| Formula | System | Functional | Remark | Result |
|---|---|---|---|---|
| amorphous SiO2 with 4.1×10¹⁴ F atoms/cm² | 1.45 nm² slab cell | HSE06-D3(BJ)//r2SCAN+rVV10 | one edge is a state of the slab's back; one patch of a glass that a learned potential made | highest occupied energy level of the slab with respect to vacuum -9.99 eV; CBM of the slab vs. vacuum -2.28 eV |
| free-standing Hf0.5Zr0.5O2 slab (parent phase: monoclinic P21/c, orientation: (010), cation layers: 6) | Hf and Zr ordered on alternate planes, bare 1×2 slab | r2SCAN+rVV10 | not checked against measurements | bond length averaged over cation layer 1 as counted from each of the two surfaces 2.084 Å; bond length averaged over cation layer 2 as counted from each of the two surfaces 2.136 Å; bond length averaged over cation layer 3 as counted from each of the two surfaces 2.127 Å |
| O at the Σ7 (321)[-111] symmetric tilt grain boundary in bcc Mo | interstitial, 5.38 solute atoms per nm² | LAK + Landauer transport | the same calculation in r2SCAN missed its lab check on pure metals' clean boundaries; may not be converged | ΔRA relative to the clean boundary 0.343 fΩ m²; RA product 1.14 fΩ m²; R̄ 56.7 %; Landauer conductance per unit area 0.4957 ×10¹⁵ S/m² |
| electron-induced heterolytic dissociation RuH2(CO)3 → RuH2(CO)2⁻ + CO⁺ in the gas phase | - | CCSD(T)//ωB97X-D3(BJ) | not checked against measurements | thermochemical threshold at 0 K 14.08 eV |
| amorphous Si3N4 with 4.3 NH2 and 4.3 NH per nm² | reaction N-H* + Ru(EtCp)(dmpd) → N-Ru(EtCp)* + Hdmpd (Ru(EtCp)(dmpd) = (2,4-dimethylpentadienyl)(ethylcyclopentadienyl)ruthenium), 1.16 nm² cell | r2SCAN+rVV10 | this method missed its lab check on barriers; crowded by its periodic images; its edge-sharing tetrahedra may be unusually reactive; one patch of a glass that a learned potential made; the saddle may be that of another motion; the slab has a lower form | activation barrier from the adsorbed state 1.27 eV; transition-state energy relative to the separated reactants 0.31 eV |
| amorphous InGaZnO4 | O atom (bonded to 2 In and 1 Zn; 1.61 Å from the defect) at interstitial H (charge -1; as a hydroxyl; nearest metals Ga at 2.6 Å, Zn at 2.6 Å, Zn at 2.8 Å, In at 2.9 Å and In at 3.1 Å) | HSE06 on r2SCAN geometries | such values missed their lab check; a learned potential made the glass; metals trap two of the electrons, and in HSE06 such forms are almost never as stable as charge +1 | electric quadrupole coupling constant C_Q of the O-17 nucleus 3.20 MHz |
| pristine Ru(0001) | reaction Ru(EtCp)2 → C14H17Ru* + H* (by C-H scission; Ru(EtCp)2 = bis(ethylcyclopentadienyl)ruthenium) at a full inhibitor layer of 3-hexyne (bound by hexyne → C6H9* + ½ H2; 3.2 per nm²), supercell area 1.57 nm², p_gas = 10 Pa | transition-state theory on r2SCAN+rVV10 | not checked against measurements; an unconfirmed saddle; assumes that the H is carried off; with estimated vibrations | log10 of net reaction events per site per second at 150 °C, disregarding competing reactions -12.5; log10 of net reaction events per site per second at 250 °C, disregarding competing reactions -10.4; log10 of net reaction events per site per second at 350 °C, disregarding competing reactions -9.0 |
| free-standing ZrO2 slab (parent phase: monoclinic P21/c, orientation: (001), cation layers: 4) | O → 2 F substitution, 2 per 27 Å² on each side | r2SCAN+rVV10 | not checked against measurements | bond length averaged over cation layer 1 as counted from each of the two surfaces 2.096 Å; bond length averaged over cation layer 2 as counted from each of the two surfaces 2.148 Å |